Computed values

Formula; Symmetry; System; Functional; Remark; Result
Mn8FeNi3As4; P-43m; -; r²SCAN; -; net magnetic moment 1.13 μB per atom
Ni1 Sb3 Ti5; P6_3/mcm; point defect Mg_Ti (8-fold site), 1 out of 20; r²SCAN+SOC; -; density of states within about 0.4 eV of the Fermi level 0.697 states/eV per atom
HfRuSi; Pnma; (100) surface, 6.4 Å film; PBEsol+DMFT; -; "largest lasting moment of a d shell in the paramagnet 0.148 μB; largest instantaneous moment of a d shell 1.470 μB; mass enhancement of the quasiparticles 1.082"
BaCuSb; P63/mmc; (11-20) surface, 6.8 Å film; r²SCAN+D3(BJ); -; electron affinity 2.92 eV
LiC2HO2; P-1; (110) surface, 8.9 Å film; GGA-PBEsol; -; surface energy 0.18 J/m²
(100)-oriented Hf2 Ni1 Si2 surface; P4/mbm; 9.2 Å slab; HSE06; -; theoretical band gap 0.00 eV
Ag1 Au1 Ba1 S2; C2/m; neutral point defect V_Au, 30-atom supercell; HSE06; -; "theoretical widest gap near the Fermi level 2.033 eV; theoretical gap between filled and empty levels 0.000 eV"
Bi3 Se1 Te2; P-3m1; neutral point defect V_Se, 36-atom supercell, elemental reference states; PET-OMat-S (machine-learned potential); doubtful: it includes the strain energy of another functional's geometry; formation energy 1.97 eV
(010)-oriented Ga2 In1 P2 Sb1 surface; Cm; 8.2 Å slab; HSE06; -; "mean distance to the nearest neighbour 2.426 Å; distance between the film's outermost nuclei 7.056 Å; shortest distance between two atoms 2.324 Å"
CsRb3Br4F4; Amm2; -; mBEEF; doubtful: it includes the strain energy of another functional's geometry; formation energy -2.03 eV per atom
Nb2 Pd1 S4 Se2; C2/m; point defect Au_Pd, 1 out of 5; rev-vdW-DF2; -; density of states within about 0.4 eV of the Fermi level 0.195 states/eV per atom
AgBS2; R3c; Sb substituting for S (4-fold site), 1 in 12; GGA-PBEsol; -; substitution energy 2.25 eV